DFT results

2H-YCuO2 [P63/mmc], Sr substituting for Y, 1 in 8 / PBEsol / calculated max. energy gap near EF: 2.728 eV / calculated gap between the highest occupied and lowest unoccupied levels: 0.000 eV; vs lab value: undoped YCuO2 (phase not stated): optical gap 3.5 eV
monoclinic TiNb4 [C2/m] / r²SCAN+D3(BJ)-ATM / density of states within about 0.2 eV of the Fermi energy: 1.367 states/eV per atom
orthorhombic Cs2Ni3Te4 [Fmmm], (110) surface, 8.5 Å thick film / r2SCAN / average distance from each atom to its closest neighbor: 2.742 Å / slab thickness between the outermost nuclei: 7.412 Å / shortest nearest-neighbor distance: 2.310 Å
tetragonal NbRh [P4/mmm], Na_Nb center, 1-in-16 replacement / HSE06 / density of states within about 0.4 eV of the Fermi energy: 0.708 states/eV per atom
rhombohedral ScV2AlO6 [R3], neutral Va_Al center, 40-atom simulation cell, with respect to the elemental phases / PBEsol / formation enthalpy: 3.04 eV
monoclinic Rb4Au2O [C2/m], (010) surface, 4.3 Å thick film / vdW-DF-cx (remark: doubtful: it includes the strain energy of another functional's geometry) / surface energy γ: 0.28 J m⁻²
monoclinic ordered Sn0.3Ge0.6Si0.1 [Cm], Sb_Ge center (site 2 of 6), 1-in-18 replacement / optPBE-vdW / density of states within about 0.4 eV of the Fermi energy: 0.157 states/eV per atom
cubic Tl2PtCl6 [Fm-3m], Br_Cl center, 1-in-24 replacement / HISS / calculated max. energy gap near EF: 3.393 eV / calculated gap between the highest occupied and lowest unoccupied levels: 3.393 eV
IrAsTe, film, in (010) orientation,, with a thickness of about 12 Å / HISS / electron affinity (EA): 4.22 eV
rhombohedral Ba2PbSc4O9 [R-3m] / LDA (remark: doubtful: it includes the strain energy of another functional's geometry) / mixing energy relative to Ba3Sc4O9 and Pb3Sc4O9 in the R-3m structure: 25.00 meV atom⁻¹
monoclinic PdPtNi2Si4 [Pm] / OFR2 / density of states within about 0.4 eV of the Fermi energy: 0.311 states/eV per atom
triclinic W2Sn2Te5S3 [P1] / BEEF-vdW (remark: doubtful: it includes the strain energy of another functional's geometry) / formation energy from the elements: -0.07 eV/atom